DFT results

Task: estimate the HSE06 hybrid DFT result for an O atom (bonded to 3 Al at 1.80 to 1.90 Å; 2.8 Å from the defect's centre; 1.0 Å into the amorphous Al2O3 from the interface) at an O vacancy with added F (charge +1; 0.9 Å into the amorphous Al2O3 from the interface) in a stack of amorphous Al2O3 on amorphous InGaZnO4 (remark: one small model of the interface; includes a wider rearrangement of the stack; atoms move off their sites).
Answer: ground-state intrinsic atomic orbital (IAO) charge on the oxygen atom -0.88 e

Task: estimate the HSE06 hybrid DFT result for an O atom (bonded to 1 Si at 1.60 Å and 1 Sb at 2.01 Å with an angle of 112°; bonded to the added Sb; 2.9 Å into the amorphous SiO2 from the interface at the Si face (0001) of 4H-SiC) at a Si dangling bond (backed by three O) with Sb in place of the Si (charge 0; 4.8 Å into the amorphous SiO2 from the interface at the Si face (0001) of 4H-SiC) in a stack of SiO2 on the {0001} faces of 4H-SiC (remark: one small model of the interface).
Answer: ground-state intrinsic atomic orbital (IAO) charge on the oxygen atom -0.92 e

Q: What does HSE06 hybrid DFT give for an O atom (bonded to 1 H at 0.97 Å, 2 In at 2.14 to 2.20 Å and 1 Zn at 2.21 Å; bonded to the added H; 0.6 Å into the amorphous InGaZnO4 from the interface) at a Ga vacancy with added H (charge -2; 1.1 Å into the amorphous InGaZnO4 from the interface) in a stack of model 2 of the amorphous SiO2/amorphous InGaZnO4 heterostructure (remark: one small model of the interface; includes a wider rearrangement of the stack; atoms move off their sites)?
A: The ground-state intrinsic atomic orbital (IAO) charge on the oxygen atom is -0.84 e.

Task: estimate the HSE06 hybrid DFT result for an O atom (bonded to 4 Hf at 2.11 to 2.31 Å; 0.2 Å from the defect's centre; 2.9 Å into the amorphous HfO2 from the SiO2/HfO2 interface nearest the channel's upper face) at an O vacancy (charge +2; 2.9 Å into the amorphous HfO2 from the SiO2/HfO2 interface nearest the channel's upper face) in a stack of HfO2 on Si(110) with an interfacial SiO2 layer (remark: one small model of the interface; atoms move off their sites; the defect has rebonded away from its first site).
Answer: ground-state intrinsic atomic orbital (IAO) charge on the oxygen atom -0.82 e

Q: What does HSE06 on HSE06+D3(BJ) geometries give for an O atom (bonded to 1 H at 0.98 Å and 2 Al at 1.78 to 1.94 Å; bonded to the added H; 1.1 Å into the amorphous Al2O3 from the interface) at a regular Sn-Al bond with added H (charge +1; 0.3 Å into the SnO from the interface) in a stack of amorphous-Al2O3/SnO(001) stack (remark: one small model of the interface; the passivant doesn't stay bonded at the defect; the named bond stays whole, and another breaks)?
A: The ground-state intrinsic atomic orbital (IAO) charge on the oxygen atom is -0.78 e.

Q: What does HSE06 hybrid DFT give for an O atom (bonded to 3 Zr at 2.04 to 2.09 Å; 2.3 Å from the defect's centre; 4.2 Å into the amorphous ZrO2 from the interface) at interstitial H (charge -1; 2.0 Å into the amorphous ZrO2 from the interface) in a stack of a-ZrO2/a-Al2O3 stack (remark: one small model of the interface)?
A: The ground-state intrinsic atomic orbital (IAO) charge on the oxygen atom is -0.75 e.

Q: What does HSE06 hybrid DFT give for an O atom (bonded to 3 Al at 1.74 to 2.01 Å; 4.7 Å from the defect's centre; 2.5 Å into the amorphous Al2O3 from the interface) at an O vacancy (charge 0; 0.1 Å into the amorphous Al2O3 from the interface) in a stack of a-HfO2/a-Al2O3 stack (remark: one small model of the interface; a lower structure may be missing)?
A: The ground-state intrinsic atomic orbital (IAO) charge on the oxygen atom is -0.91 e.

Q: What does HSE06 hybrid DFT give for an O atom (bonded to 2 Si at 1.63 to 1.65 Å with an angle of 135°; 3.3 Å from the defect's centre; 0.2 Å into the amorphous SiO2 from the interface) at a Si dangling bond (backed by three Si, a centre of the Pb family) (charge 0; spin moment 1 μB; 1.0 Å into the Si from the interface) in a stack of SiO2/Si(001) (remark: one small model of the interface)?
A: The ground-state intrinsic atomic orbital (IAO) charge on the oxygen atom is -0.89 e.